Crystal  Symmetry  Case  Method  Remark  Result
HfO$_2$ in the tetragonal P42/nmc structure with Nd replacing 6.25% of the cations, charge-balanced by vacancies on 1.56% of the O sites  -  polar-phase (001) in-plane lattice, ε$_∥$ = -2%, this phase in its lowest-energy epitaxial orientation, single quasirandom Hf$_{30}$Nd$_2$O$_{63}$ supercell  DFT (LDA)  not checked against measurements; the tetragonal cell is distorted, and is tetragonal only on average  smallest of the three pseudocubic lattice parameters 4.900 Å; median of the three pseudocubic lattice parameters 5.101 Å; maximum pseudocubic lattice parameter 5.102 Å
amorphous ternary oxide containing indium and gallium in a mole ratio of 1 to 1  -  Ga atom (with a share of the trapped electrons; neighbours O at 1.90, 1.90, 1.93 and 1.95 Å; nearest metal In at 2.96 Å; 1.85 Å from the defect) at an O vacancy (charge 0; the missing O was bonded to 3 In and 1 Ga; nearest metals In at 1.7 Å, Ga at 1.8 Å, In at 2.2 Å, In at 2.6 Å and Ga at 3.0 Å)  HSE06 ΔSCF on r2SCAN geometries  not checked against measurements; a learned potential made the glass  core-electron binding energy shift ΔCEBE of Ga 2p from the Ga mean in the defect-free film -0.63 eV
bare Cu(111) surface  -  surface Cu atom (bonded to 9 Cu, and to O of the adsorbate; 0.1 Å above the adsorbate-free surface's top heavy atom; one of 2 alike) beside the adsorbed product of the step OH* → O* + H* (earlier: OH is adsorbed alone), 1.14 nm⁻² coverage  r2SCAN+rVV10  the product may have lower forms  Cu-Cu bond length (min) 2.47 Å; longest Cu–Cu bond 2.66 Å; interatomic distance of the Cu-O bond (substrate to adsorbate) 1.86 Å
hydroxylated m-HfO$_2$(001) slab with 7.6 bridge-bonded OH per nm² of surface  -  intact adsorbed H2S, 0.95 nm⁻² coverage  r2SCAN on r2SCAN+rVV10 geometries  -  change in vacuum level on adsorption (after minus before) -0.19 eV
amorphous In-Ga-Zn oxide (In:Ga:Zn = 1:1:2)  -  Zn atom (bonded to 4 O at 1.90 to 2.10 Å), defect-free, quenched sample 7  LAK on r2SCAN geometries  such values missed their lab check; a learned potential made the glass  ⁶⁷Zn quadrupolar coupling constant C_Q -20.9 MHz
tetragonal stannous oxide  -  nitrogen substituting for oxygen paired with a hydrogen interstitial, charge 0, atom: O with 4 Sn at 2.10 to 2.26 Å, 4.0 Å from the defect  DFT (r2SCAN)  -  ground-state Bader charge of O -1.31 e; defect-induced change in the Bader charge on oxygen 0.01 e
α-cristobalite SiO$_2$(101) slab with 4.9 single Si–OH groups per square nanometer of surface  -  reaction O-SiI3* + H2O → O-SiI2(OH)* + HI (co-reactant's ligand exchange; following O-H* + SiI4 → O-SiI3* + HI; the grafted Si is bonded to one O of the surface), 1.63 nm² supercell  r2SCAN+rVV10  -  zero-point vibrational energy (ZPVE) correction to the barrier from the adsorbed state -0.07 eV; ZPE correction to the TS energy (relative to separated reactants) 0.04 eV; ΔZPE_ads (pre-reaction state) 0.11 eV; zero-point vibrational energy (ZPVE) correction to the energy of reaction, from separated reactants to separated products -0.04 eV
antipolar orthorhombic (Pbca) ZrO$_2$ doped with 6.25 cat.% Lu, charge-compensated by oxygen vacancies on 1.56% of the O sites  -  polar-phase (001) in-plane lattice, ε$_∥$ = +2%, this phase in its lowest-energy epitaxial orientation, single quasirandom Zr$_{30}$Lu$_2$O$_{63}$ supercell  DFT (PBEsol)  not checked against measurements  smallest of the three pseudocubic lattice parameters 4.956 Å; median of the three pseudocubic lattice parameters 5.162 Å; maximum pseudocubic lattice parameter 5.366 Å
heavily germanium-doped GaSb (F-43m, 1.1×10²¹ dopant atoms/cm³ on 6.25% of the gallium sites)  -  regular array of uncharged dopant atoms, r2SCAN+rVV10-optimized cell of the undoped host, spin-orbit effects omitted  TASK on r2SCAN geometries  the same calculation in HSE06 missed its lab check  Burstein–Moss shift ΔE$_{BM}$ (undoped host, rigid bands, same electron concentration) 0.775 eV; m*$_e$,opt of the undoped host in the RBA at matched carrier density 0.204 m₀; unscreened plasma energy of the undoped host in the rigid-band approximation at the same electron concentration 2.73 eV
tantalum metal (Ta)  Im-3m, cubic  randomly distributed Sn_Ta substitutional defects, 3.0 defects per 100 lattice sites  DFT (PBEsol)  -  typical nearest-neighbor distance d(Sn–Sn) 4.77 Å; typical separation of Sn from its nearest Ta neighbour 2.89 Å; typical nearest-neighbor distance d(Ta–Ta) 2.81 Å
AlI3 adsorbed on Al/Ir-terminated IrAl(110) precovered with 4.9 I per nm²  -  1.02 nm² cell  RPBE//rev-vdW-DF2  the same calculation in rev-vdW-DF2 missed its lab check on clean surfaces; it may split as it lands  ΔE$_{ads}$ relative to the clean surface (positive = weaker adsorption) 3.02 eV
bare W(110) surface  -  surface W atom (bonded to H and 10 W; level with the adsorbate-free surface's top heavy atom; one of 3 alike) beside the adsorbed product of the step Me* → CH2* + H* (earlier: Me is adsorbed alone), 0.88 nm⁻² coverage  r2SCAN ΔSCF on r2SCAN+rVV10 geometries  its lab check passed, but had no case like this; the product may have lower forms  W 4f7/2 BE (vs. E$_F$, one-point calibration to experiment) 31.24 eV; ΔE$_B$(W 4f7/2) relative to the substrate line -0.15 eV; initial-state contribution to the W 4f7/2 core-level shift relative to the substrate peak 0.07 eV; final-state relaxation term in BE(W 4f7/2) − BE(substrate W 4f7/2) -0.22 eV
pyridine adsorbed on fluorinated hexagonal La2O3(0001), with 15.0 F per nm²  -  associative (non-dissociative) adsorption at 0.83 nm⁻²  r2SCAN+rVV10  one of several forms of this termination; the surface is metastable, as it has a lower form  d$_{min}$(N_ads-La_surf) 2.65 Å
zinc-blende indium(III) phosphide  F-43m, cubic  silicon substituting for phosphorus, charge 0, spin 1/2, about Cs symmetry, nucleus: Si with 4 In at 2.55 to 2.65 Å, part of the defect and with the most spin  DD-PBE0 on HSE06 geometries  sensitive to the k-mesh  ∫(ρ↑ − ρ↓) dV over the atom's Voronoi cell 0.220 electrons
HfSiO4  I41/amd  Pt on Hf's site  r2SCAN with HSE06 band edges  such peaks were too low in GaN  emission maximum assuming radiative hole capture by a center of charge -2 2.94 eV
zirconium monocarbide (ZrC)  Fm-3m, cubic  vacancy-mediated tantalum diffusion, Zr-site substitutional–vacancy pair, vacancy also on the Zr site  PBEsol on r2SCAN geometries  not checked against measurements; a lower path may be missing; activation energies built on it missed their lab check  migration energy for three-dimensional diffusion 5.56 eV; highest saddle-point energy for solute jumps, relative to the most stable solute–vacancy pair 5.23 eV
amorphous Ga2O3  -  Ga atom (with a share of the trapped electrons; neighbours O at 1.85, 1.93 and 1.99 Å; nearest metal Ga at 2.47 Å; 1.46 Å from the defect) at an O vacancy with one H 2.4 Å away (charge -1; as H on metal; the missing O was bonded to 4 Ga; the metals nearest to the vacant site are Ga at 1.2 Å, Ga at 1.5 Å, Ga at 3.2 Å, Ga at 3.4 Å and Ga at 3.4 Å)  HSE06 on r2SCAN geometries  such values missed their lab check; a learned potential made the glass; metals trap two of the electrons  C_Q(⁷¹Ga) 26.1 MHz; EFG asymmetry parameter η 0.46
clean In$_{0.5}$Ga$_{0.5}$As(110) surface  -  surface As atom (bonded to Ga, and to O and Ru of the adsorbate; 1.5 Å above the adsorbate-free surface's top heavy atom) beside intact adsorbed RuO4, 0.69 nm⁻² coverage  r2SCAN ΔSCF on r2SCAN+rVV10 geometries  its lab check passed, but had no case like this; the alloy is an ordered stand-in; a bond of the surface opens; less sure, as electrons probably drifted into a level that the hole pulls down  ΔE$_B$(As 3d5/2) relative to the substrate line 1.27 eV; final-state relaxation term in BE(As 3d5/2) − BE(substrate As 3d5/2) 0.21 eV
freestanding anatase (I41/amd) TiO$_2$ (101) slab with 6 cation layers  -  2×1 cell, bare, doped with 1 N for O and 1 F for O per 39 Å² cell, dopants in the second cation layer  LDA on r2SCAN+rVV10 geometries  not checked against measurements  solution energy of N taking up HF and NH$_3$ and giving off H$_2$O 1.493 eV per N; E$_{vac}$ offset change vs. undoped film (dopant-side face − far face) -0.15 eV
hafnium mononitride (HfN)  Fm-3m, cubic  Cr$_\text{i}$ diffusion  PBEsol on r2SCAN geometries  not checked against measurements  migration energy for three-dimensional diffusion 0.94 eV; highest saddle-point energy along the Cr diffusion path relative to bulk Cr 9.12 eV
gaseous NbEtCl4  -  name: tetrachloro(ethyl)niobium  binary-encounter-Bethe (BEB) theory on G0W0 levels//ωB97X-D3(BJ)  not checked against measurements  peak electron-impact total ionization cross section (TICS) 24.4 Å²; electron ionization (EI) cross-section peak energy 70 eV
the first transition state in the aqueous cleavage of the Si-Si bond of Si(SiH3)F2-SiH3 (a cluster model of silicon) by F⁻  -  2 further explicit waters, etchant at 1 mol/L, associative path; at this point: Si-F forms  B3LYP-D4/C-PCM  -  Si–Si(leaving group) distance 2.370 Å; imaginary frequency (absolute value) 117 cm-1; r(Si–F, forming) 2.392 Å; attack angle relative to the bond to the leaving group 180 °
SiH3(NMe2) adsorbed on AlN(10-10), with one OH on each top Al and one H on each top N  -  associative (non-dissociative) adsorption at 1.08 nm⁻²  RPBE-D3//r2SCAN+rVV10  not checked against measurements; the surface is metastable, as it has a lower form  ΔE$_{ads}$ (negative means binding) -0.52 eV
gas-phase Pt(acac)2 + NH$_2$ -> Pt(CH$_3$C(O)CHC(CH$_2$)O)(acac) + NH$_3$  -  acac: acetylacetonate  transition-state theory with Eckart tunneling on r2SCAN-D4//ωB97X-D3(BJ)  not checked against measurements  log10 of the high-pressure-limit rate constant (cm³ molecule⁻¹ s⁻¹) at 100 °C -13.1; log10 of the high-pressure-limit rate constant (cm³ molecule⁻¹ s⁻¹) at 200 °C -13.0; log10 of the high-pressure-limit rate constant (cm³ molecule⁻¹ s⁻¹) at 300 °C -12.9; log10 of the high-pressure-limit rate constant (cm³ molecule⁻¹ s⁻¹) at 400 °C -12.8
amorphous In-Zn oxide (In:Zn = 2:1)  -  O atom (bonded to 4 In at 2.05 to 2.23 Å), defect-free, quenched sample 5  r2SCAN with semicore states  such values missed their lab check; a learned potential made the glass  ¹⁷O quadrupolar coupling constant C_Q -1.86 MHz
MgF2(110)  -  reaction Mg(OH)* + F* + H2O(g) → Mg(OH)2* + HF(g) at a top Mg atom (originally bonded to 5 F), 1.58 nm² cell  rev-vdW-DF2//r2SCAN+rVV10  not checked against measurements  energy of reaction for ligand uptake 0.59 eV
single Ti adatom on a free-standing 2H WSe$_2$ monolayer with 2% in-plane biaxial compression  -  -  r2SCAN+rVV10  the same atoms are lower as another defect; such values missed their lab check  donor level (+/0) above E$_v$ 0.91 eV; donor level (+/0) below E$_c$ 0.86 eV; (+1/0) charge transition level relative to the vacuum level -4.36 eV; acceptor level (0/−) above E$_v$ 1.97 eV; acceptor level (0/−) below E$_c$ -0.20 eV; (0/-1) charge transition level relative to the vacuum level -3.29 eV
MoN  Pnma  B migration by the interstitial mechanism, at rest B takes a site of N and pushes that atom out  r2SCAN+rVV10 on rescaled r2SCAN geometries  not checked against measurements  E$_m$ in the (100) plane (w/o ZPE) 1.20 eV; diffusion barrier in the (100) plane with r2SCAN zero-point correction 1.17 eV
β-Si$_3$N$_4$(0001) with 6.0 NH$_2$/nm² and 6.0 NH/nm²  -  band of the Si-N stretch of NH2 bonded to Si (mixed with the motion of the slab's own bonds; 4 modes per cell) at the reacting site before the step Ru(chd)(CO)3 → Ru(chd)(CO)2* + CO (chd = 1,3-cyclohexadiene), cell area 1.5 nm²  rev-vdW-DF2  such values missed their lab check in r2SCAN+rVV10  intensity-weighted average harmonic wavenumber 808 cm-1
gas-phase dissociation Mo(CO)4(py) → Mo(CO)3(py) + CO  -  py: pyridine  B2GP-PLYP-D3(BJ)//ωB97X-D3(BJ)  not checked against measurements  bond cleavage energy at 0 K 1.61 eV
a-Si:H with 10 at.% H (H$_{12}$Si$_{108}$ model)  -  reaction Si-H + HCl → Si-Cl + H2 of one molecule with one Si-H bond, lowest value found among bonds of this type  rev-vdW-DF2 on r2SCAN+rVV10 geometries  the same calculation in r2SCAN+rVV10 missed its lab check on reaction energies; a learned potential made the glass; some cells of the glass have a lower form  final-state energy relative to the free reactant molecule and pristine glass (by-product in the gas phase, negative if exoergic) -0.94 eV
amorphous In-Ga-Zn oxide (In:Ga:Zn = 3:2:1)  -  In atom (bonded to 6 O at 2.10 to 2.63 Å), defect-free, quenched sample 3  r2SCAN with semicore states  such values missed their lab check, which had only other elements; a learned potential made the glass  C_Q (e²qQ/h) of ¹¹⁵In 297 MHz